DFT results

an adlayer of SiH3 on Si-terminated Mo5Si3(110) (1.01 nm² cell) was studied in r2SCAN+rVV10//rev-vdW-DF2 (remark: not checked against measurements), where its ΔEf per adsorbate at 8.0 nm^-2 vs. SiH4(g) and H2(g), mean equals -0.54 eV and its ΔEf per adsorbate at 9.0 nm^-2 vs. SiH4(g) and H2(g), mean equals -0.38 eV.
CH2CHCH2-covered Si-terminated IrSi(011) (cell axes b < a < c) (A = 1.57 nm²) was studied in rev-vdW-DF2 (remark: not checked against measurements; at best metastable in rev-vdW-DF2; a forced packing, past saturation), where its ΔEf per adsorbate at 8.3 nm^-2 vs. CH4(g) and H2(g), mean equals 3.28 eV.
Within rev-vdW-DF2, Si-terminated C49-TiSi2(021) (lattice parameters a < c < b) covered with atomic oxygen (A = 1.36 nm²) (remark: not checked against measurements) is found to have an E_form per adsorbate (mean, 0.7 nm⁻², O2(g) reference) of -3.75 eV, an E_form per adsorbate (mean, 2.2 nm⁻², O2(g) reference) of -3.74 eV and an E_form per adsorbate (mean, 3.7 nm⁻², O2(g) reference) of -3.71 eV.
Within optB88-vdW//rev-vdW-DF2, an adlayer of atomic F on Si-terminated TiSi(210) (axes b < c < a) (0.97 nm² cell) (remark: not checked against measurements; the surface itself rearranges) is found to have an E_form per adsorbate (mean, 16.4 nm⁻², F2(g) reference) of -3.82 eV.
Within optB88-vdW//rev-vdW-DF2, CH3C adlayer on the Ir(211) surface (A = 1.09 nm²) is found to have a ΔEf per adsorbate at 0.9 nm^-2 vs. CH4(g) and H2(g), mean of 0.78 eV, a ΔEf per adsorbate at 2.7 nm^-2 vs. CH4(g) and H2(g), mean of 0.81 eV, a ΔEf per adsorbate at 3.7 nm^-2 vs. CH4(g) and H2(g), mean of 0.84 eV, a ΔEf per adsorbate at 4.6 nm^-2 vs. CH4(g) and H2(g), mean of 0.86 eV, a ΔEf per adsorbate at 5.5 nm^-2 vs. CH4(g) and H2(g), mean of 0.88 eV and a ΔEf per adsorbate at 7.3 nm^-2 vs. CH4(g) and H2(g), mean of 1.00 eV.
an adlayer of Me-amd on Sc/Si-terminated ScSi(010) (axes c < a < b) (1.6 nm² cell, Me-amd: N,N'-dimethylacetamidinate) was studied in rev-vdW-DF2 (remark: not checked against measurements), where its integral formation energy per adsorbate at 0.6 nm⁻² coverage, vs. CH4(g), NH3(g) and H2(g) equals 2.00 eV, its integral formation energy per adsorbate at 1.3 nm⁻² coverage, vs. CH4(g), NH3(g) and H2(g) equals 1.96 eV, its integral formation energy per adsorbate at 1.9 nm⁻² coverage, vs. CH4(g), NH3(g) and H2(g) equals 1.92 eV, its integral formation energy per adsorbate at 2.5 nm⁻² coverage, vs. CH4(g), NH3(g) and H2(g) equals 1.94 eV, its integral formation energy per adsorbate at 3.1 nm⁻² coverage, vs. CH4(g), NH3(g) and H2(g) equals 1.95 eV and its integral formation energy per adsorbate at 3.8 nm⁻² coverage, vs. CH4(g), NH3(g) and H2(g) equals 2.27 eV.
a layer of F(ads) on N-terminated ε-TaN(10-11) (A = 1.12 nm²) was studied in RPBE//rev-vdW-DF2 (remark: not checked against measurements; the surface itself rearranges; at best metastable in rev-vdW-DF2; lies above a mixture of thinner and denser layers in rev-vdW-DF2; may be far too high, as forms that rebuild the surface were set aside), where its E_form per adsorbate (mean, 18.8 nm⁻², F2(g) reference) equals -3.13 eV.
an adlayer of (CH3)3CN on Mo/Si-terminated tetragonal MoSi2(110) (1.25 nm² cell) was studied in r2SCAN+rVV10//rev-vdW-DF2 (remark: not checked against measurements), where its integral formation energy per adsorbate at 0.8 nm⁻² coverage, vs. CH4(g), NH3(g) and H2(g) equals 1.48 eV, its integral formation energy per adsorbate at 1.6 nm⁻² coverage, vs. CH4(g), NH3(g) and H2(g) equals 1.61 eV, its integral formation energy per adsorbate at 2.4 nm⁻² coverage, vs. CH4(g), NH3(g) and H2(g) equals 1.76 eV and its integral formation energy per adsorbate at 3.2 nm⁻² coverage, vs. CH4(g), NH3(g) and H2(g) equals 1.96 eV.
Within r2SCAN+rVV10//rev-vdW-DF2, an adlayer of TiCp on Al-terminated γ-TiAl(110) (A = 1.37 nm²) (remark: not checked against measurements; the energy of spin polarization is rev-vdW-DF2's; the slab's lower magnetic state isn't used) is found to have a mean energy of formation per adsorbate from Ti(s), CH4(g) and H2(g) at 0.7 per nm² of 4.36 eV, a mean energy of formation per adsorbate from Ti(s), CH4(g) and H2(g) at 2.2 per nm² of 4.32 eV, a mean energy of formation per adsorbate from Ti(s), CH4(g) and H2(g) at 2.9 per nm² of 4.29 eV, a mean energy of formation per adsorbate from Ti(s), CH4(g) and H2(g) at 3.7 per nm² of 4.69 eV and a mean energy of formation per adsorbate from Ti(s), CH4(g) and H2(g) at 4.4 per nm² of 5.03 eV.
Within optB88-vdW//rev-vdW-DF2, an adlayer of atomic P on Co/Si-terminated CoSi2(110) (1.21 nm² cell) (remark: not checked against measurements; at best metastable in rev-vdW-DF2; lies above a mixture of thinner and denser layers in rev-vdW-DF2) is found to have a ΔEf per adsorbate at 15.7 nm^-2 vs. PH3(g) and H2(g), mean of -0.40 eV.
Within rev-vdW-DF2, an adlayer of RuCp on Ru(10-15) (1.35 nm² cell) (remark: not checked against measurements; at best metastable in rev-vdW-DF2) is found to have a mean energy of formation per adsorbate from Ru(s), CH4(g) and H2(g) at 3.7 per nm² of 4.72 eV.
SiCl adlayer on the Rh(211) surface (A = 1.07 nm²) was studied in rev-vdW-DF2 (remark: the surface itself rearranges; at best metastable in rev-vdW-DF2), where its integral formation energy per adsorbate at 10.3 nm⁻² coverage, vs. SiH4(g), HCl(g) and H2(g) equals -2.64 eV.
Within optB88-vdW//rev-vdW-DF2, CN adlayer on the Cu(111) surface (A = 0.9 nm²) is found to have an integral formation energy per adsorbate at 1.1 nm⁻² coverage, vs. CH4(g), NH3(g) and H2(g) of 2.61 eV, an integral formation energy per adsorbate at 4.4 nm⁻² coverage, vs. CH4(g), NH3(g) and H2(g) of 2.69 eV, an integral formation energy per adsorbate at 5.5 nm⁻² coverage, vs. CH4(g), NH3(g) and H2(g) of 2.73 eV, an integral formation energy per adsorbate at 8.9 nm⁻² coverage, vs. CH4(g), NH3(g) and H2(g) of 2.91 eV and an integral formation energy per adsorbate at 10.0 nm⁻² coverage, vs. CH4(g), NH3(g) and H2(g) of 3.06 eV.
Within rev-vdW-DF2, CH2CHCH2 adlayer on the Mo(111) surface (A = 1.2 nm²) is found to have a ΔEf per adsorbate at 5.8 nm^-2 vs. CH4(g) and H2(g), mean of 2.20 eV.
Within optB88-vdW//rev-vdW-DF2, Si-terminated TaSi2(10-12) with an adlayer of CH (A = 1.53 nm²) (remark: not checked against measurements; the surface itself rearranges) is found to have a ΔEf per adsorbate at 7.9 nm^-2 vs. CH4(g) and H2(g), mean of 1.14 eV, a ΔEf per adsorbate at 9.8 nm^-2 vs. CH4(g) and H2(g), mean of 1.28 eV and a ΔEf per adsorbate at 10.5 nm^-2 vs. CH4(g) and H2(g), mean of 1.30 eV.
an adlayer of RuCp on Al-terminated RuAl(100) (A = 1.61 nm²) was studied in optB88-vdW//rev-vdW-DF2 (remark: not checked against measurements; a forced packing, past saturation; the program warned about an electronic state), where its mean energy of formation per adsorbate from Ru(s), CH4(g) and H2(g) at 5.6 per nm² equals 6.55 eV.
an adlayer of TiCp on Al-terminated Al3Ti(110) (1.4 nm² cell) was studied in r2SCAN+rVV10//rev-vdW-DF2 (remark: not checked against measurements; may include the slab's own magnetism), where its mean energy of formation per adsorbate from Ti(s), CH4(g) and H2(g) at 2.9 per nm² equals 4.45 eV.
Within rev-vdW-DF2, adsorbed OH on the Si/Ti-terminated (0001) surface of Ti5Si3 (A = 1.44 nm²) (remark: not checked against measurements) is found to have a ΔEf per adsorbate at 2.1 nm^-2 vs. H2O(g) and H2(g), mean of -2.34 eV, a ΔEf per adsorbate at 4.2 nm^-2 vs. H2O(g) and H2(g), mean of -1.78 eV and a ΔEf per adsorbate at 6.3 nm^-2 vs. H2O(g) and H2(g), mean of -1.51 eV.
Within optB88-vdW//rev-vdW-DF2, OH-covered Si-terminated PtSi(011) (cell axes b < a < c) (A = 1.58 nm²) (remark: not checked against measurements; the surface itself rearranges; at best metastable in rev-vdW-DF2; may be far too high, as forms that rebuild the surface were set aside) is found to have a ΔEf per adsorbate at 12.7 nm^-2 vs. H2O(g) and H2(g), mean of -0.93 eV.
an adlayer of N(CH3)2 on Mo/N-terminated β-Mo2N(001) (1.08 nm² cell) was studied in optB88-vdW//rev-vdW-DF2 (remark: not checked against measurements), where its integral formation energy per adsorbate at 6.5 nm⁻² coverage, vs. CH4(g), NH3(g) and H2(g) equals 1.41 eV.
Within optB88-vdW//rev-vdW-DF2, an adlayer of atomic Si on Ru/Si-terminated CsCl-type RuSi(110) (A = 0.97 nm²) (remark: not checked against measurements) is found to have a ΔEf per adsorbate at 1.0 nm^-2 vs. SiH4(g) and H2(g), mean of 0.05 eV, a ΔEf per adsorbate at 10.3 nm^-2 vs. SiH4(g) and H2(g), mean of -0.20 eV, a ΔEf per adsorbate at 12.3 nm^-2 vs. SiH4(g) and H2(g), mean of -0.23 eV and a ΔEf per adsorbate at 14.4 nm^-2 vs. SiH4(g) and H2(g), mean of -0.15 eV.
an adlayer of PtCp on Pt(111) (A = 1.29 nm²) was studied in r2SCAN+rVV10//rev-vdW-DF2 (remark: not checked against measurements), where its mean energy of formation per adsorbate from Pt(s), CH4(g) and H2(g) at 0.8 per nm² equals 5.57 eV, its mean energy of formation per adsorbate from Pt(s), CH4(g) and H2(g) at 3.1 per nm² equals 5.48 eV and its mean energy of formation per adsorbate from Pt(s), CH4(g) and H2(g) at 5.4 per nm² equals 6.64 eV.
Within rev-vdW-DF2, adsorbed layer of I atoms on N/Ti-terminated TiN(100) (A = 1.07 nm²) (remark: not checked against measurements) is found to have an E_form per adsorbate (mean, 0.9 nm⁻², I2(g) reference) of -1.86 eV, an E_form per adsorbate (mean, 1.9 nm⁻², I2(g) reference) of -1.76 eV, an E_form per adsorbate (mean, 2.8 nm⁻², I2(g) reference) of -1.68 eV, an E_form per adsorbate (mean, 3.7 nm⁻², I2(g) reference) of -1.63 eV, an E_form per adsorbate (mean, 4.7 nm⁻², I2(g) reference) of -1.56 eV and an E_form per adsorbate (mean, 5.6 nm⁻², I2(g) reference) of -1.51 eV.
Within optB88-vdW//rev-vdW-DF2, OH adlayer on Si-terminated RhSi(011), MnP structure type, axes chosen so that b < a < c (A = 1.58 nm²) (remark: not checked against measurements; the surface itself rearranges) is found to have a ΔEf per adsorbate at 11.4 nm^-2 vs. H2O(g) and H2(g), mean of -0.79 eV.
adsorbed layer of P atoms on Ni/Si-terminated NiSi(111) (A = 1.16 nm²) was studied in RPBE//rev-vdW-DF2 (remark: not checked against measurements), where its ΔEf per adsorbate at 0.9 nm^-2 vs. PH3(g) and H2(g), mean equals -0.88 eV, its ΔEf per adsorbate at 2.6 nm^-2 vs. PH3(g) and H2(g), mean equals -0.85 eV, its ΔEf per adsorbate at 5.2 nm^-2 vs. PH3(g) and H2(g), mean equals -0.61 eV, its ΔEf per adsorbate at 7.8 nm^-2 vs. PH3(g) and H2(g), mean equals -0.42 eV, its ΔEf per adsorbate at 10.4 nm^-2 vs. PH3(g) and H2(g), mean equals -0.24 eV and its ΔEf per adsorbate at 13.0 nm^-2 vs. PH3(g) and H2(g), mean equals -0.13 eV.
Within RPBE//rev-vdW-DF2, an adlayer of Me-amd on Al/Ni-terminated NiAl(110) (1.64 nm² cell, Me-amd: N,N'-dimethylacetamidinate) (remark: not checked against measurements) is found to have an integral formation energy per adsorbate at 0.6 nm⁻² coverage, vs. CH4(g), NH3(g) and H2(g) of 5.04 eV, an integral formation energy per adsorbate at 1.2 nm⁻² coverage, vs. CH4(g), NH3(g) and H2(g) of 5.17 eV, an integral formation energy per adsorbate at 1.8 nm⁻² coverage, vs. CH4(g), NH3(g) and H2(g) of 5.21 eV, an integral formation energy per adsorbate at 2.4 nm⁻² coverage, vs. CH4(g), NH3(g) and H2(g) of 5.25 eV, an integral formation energy per adsorbate at 3.0 nm⁻² coverage, vs. CH4(g), NH3(g) and H2(g) of 5.45 eV and an integral formation energy per adsorbate at 3.7 nm⁻² coverage, vs. CH4(g), NH3(g) and H2(g) of 5.84 eV.
Within r2SCAN+rVV10//rev-vdW-DF2, an adlayer of MeCp on Hf/N-terminated HfN(100) (A = 1.03 nm²) (remark: not checked against measurements; a forced packing, past saturation; the program warned about an electronic state) is found to have a ΔEf per adsorbate at 4.9 nm^-2 vs. CH4(g) and H2(g), mean of 6.29 eV.
an adlayer of acac on Al-terminated θ-CuAl2(001) (1.46 nm² cell, acac: acetylacetonate) was studied in optB88-vdW//rev-vdW-DF2 (remark: not checked against measurements; the surface itself rearranges), where its integral formation energy per adsorbate at 1.4 nm⁻² coverage, vs. CH4(g), H2O(g) and H2(g) equals 2.08 eV, its integral formation energy per adsorbate at 2.7 nm⁻² coverage, vs. CH4(g), H2O(g) and H2(g) equals 2.05 eV, its integral formation energy per adsorbate at 3.4 nm⁻² coverage, vs. CH4(g), H2O(g) and H2(g) equals 2.49 eV and its integral formation energy per adsorbate at 4.1 nm⁻² coverage, vs. CH4(g), H2O(g) and H2(g) equals 3.01 eV.
BH adlayer on the Ni(111) surface (A = 0.85 nm²) was studied in RPBE//rev-vdW-DF2 (remark: not checked against measurements; lies above a mixture of thinner and denser layers in rev-vdW-DF2), where its ΔEf per adsorbate at 16.5 nm^-2 vs. BH3(g) and H2(g), mean equals -0.97 eV.
Within optB88-vdW//rev-vdW-DF2, Al-terminated Al3Ta(110) with an adlayer of Al(CH3) (A = 1.4 nm²) (remark: not checked against measurements; at best metastable in rev-vdW-DF2) is found to have a mean energy of formation per adsorbate from Al(s), CH4(g) and H2(g) at 12.9 per nm² of 0.81 eV.
C5H5 adsorbed on the Al/Ir-terminated IrAl(110) surface (A = 1.02 nm²) was studied in optB88-vdW//rev-vdW-DF2 (remark: not checked against measurements; lies above a mixture of thinner and denser layers in rev-vdW-DF2), where its ΔEf per adsorbate at 2.9 nm^-2 vs. CH4(g) and H2(g), mean equals 5.04 eV.
Within optB88-vdW//rev-vdW-DF2, a layer of adsorbed OH on Si-terminated ZrSi2(021) (lattice parameters c < a < b) (A = 0.92 nm²) (remark: not checked against measurements; the surface itself rearranges; at best metastable in rev-vdW-DF2; may be far too high, as forms that rebuild the surface were set aside) is found to have a ΔEf per adsorbate at 17.5 nm^-2 vs. H2O(g) and H2(g), mean of -1.10 eV.